First-principles data

According to ωB97X-D3(BJ), gaseous NbHEt4⁻ (doublet, anion of: tetraethylhydridoniobium) has a lowest Hirshfeld spin population on one ethyl ligand of 0.04 and a highest Hirshfeld spin population on one ethyl ligand of 0.07.
According to DFT (r2SCAN), mode I cleavage on (0001) in InGaZnO₄ [R3m, #160] (cation-ordered R3m, 1.96 Å plane separation at the cut, O outermost on one face and Ga with O on the other) (remark: may depend on the slab's thickness) has a max. atomic magnetic moment (rigid cleavage, fully separated) of 0.33 μB.